First-principles data

compound & symmetry & case & functional & incompressibility [GPa] \\
\hline
AgNbSb$_3$Ta & I2$_1$2$_1$2$_1$, No. 24 & - & PET-OMat-S (machine-learned potential) & 112 \\
Cd3SbCl3 & Pm & - & PBEsol & 12 \\
MoW8 & I4/mmm & - & MACE-MPA-0 (machine-learned potential) & 361 \\
ClSe$_2$ & C2/m, No. 12 & - & rev-vdW-DF2 & 23 \\
InTa$_2$ & I4/mmm, No. 139 & - & r²SCAN & 154 \\
CrIr$_7$ & Fm$\bar{3}$m, No. 225 & - & PBEsol & 360 \\
Cu$_2$O$_{10}$P$_2$U & C2/m, No. 12 & - & PBEsol & 81 \\
ordered BeSiP$_{1.5}$Sb$_{0.5}$ & C2, No. 5 & on the lattice of Be2Si2P3As & PET-OMAD-S (machine-learned potential) & 106 \\
PbRb$_2$Te$_2$ & Ibam, No. 72 & - & PET-OMat-S (machine-learned potential) & 13 \\
Al$_2$N$_3$Ti & Cmmm, No. 65 & on the lattice of Sc2TiN3 & PBEsol & 116 \\
AgCuAlInTe4 & I-4 & - & PBEsol & 51 \\
Y2Ni3 & Cmce & - & r²SCAN & 106 \\